Simulation summary

| compound | space group | case | method | result |
|---|---|---|---|---|
| YPd2Si | P63/mmc | - | LDA | electronic DOS in a window of about ±0.4 eV centered on the Fermi energy 0.517 states/eV per atom |
| Hf2ZrC2N | Cm | - | PBEsol | electronic DOS in a window of about ±0.4 eV centered on the Fermi energy 0.177 states/eV per atom; ΔE_mix vs. P-3m1 Zr3C2N and P-3m1 Hf3C2N 3.238 meV atom⁻¹ |
| La2RhBi4 | P-4m2 | - | r2SCAN+SOC | electronic DOS in a window of about ±0.4 eV centered on the Fermi energy 0.684 states/eV per atom |
| La3Ir7Rh2 | R-3m | - | SG4 | electronic DOS in a window of about ±0.4 eV centered on the Fermi energy 0.919 states/eV per atom |
| NiBi2O6 | Pnnm | neutral Ni interstitial, 36-atom cell | LDA | electronic DOS in a window of about ±0.4 eV centered on the Fermi energy 0.371 states/eV per atom; spin polarization near the Fermi level -7.83 %; total magnetic moment per cell 1.82 μ_B; max. atomic spin moment m_s 1.261 μ_B |
| PdNiSb4 | P2_1/c | - | GAM | electronic DOS in a window of about ±0.4 eV centered on the Fermi energy 0.496 states/eV per atom |
| Ti2InAl | P4/mmm | - | r2SCAN+rVV10+SOC | electronic DOS in a window of about ±0.4 eV centered on the Fermi energy 0.744 states/eV per atom |
| NbO | Pm-3m | In substitutional on Nb, 1 in 12 | PBEsol | electronic DOS in a window of about ±0.4 eV centered on the Fermi energy 0.367 states/eV per atom |